Computed values

NaP<sub>2</sub>S<sub>6</sub>Sc (P-31c) / r2SCAN, averaged at 300 K, over all directions / average hole effective mass: 2.29 m_0
Mg4HgS5 (R3m) / r2SCAN, averaged at 300 K, over all directions / average hole effective mass: 1.07 m_0